Mn-doped 3C-SiC (F-43m) with 3.12% of the C sites substituted (1.5×10²¹ cm⁻³), neutral dopants repeated periodically, r2SCAN lattice constants of the undoped host, site symmetry m (Cs), SOC neglected by HSE06 on r2SCAN geometries (remark: not checked against measurements; another form is close in energy, and other methods may prefer it) → shift on doping of the fourth-lowest level into which the valence band edge splits (minority spin) 0.547 eV, spectral weight of the fourth-lowest level into which the valence band edge splits (minority spin) 13 %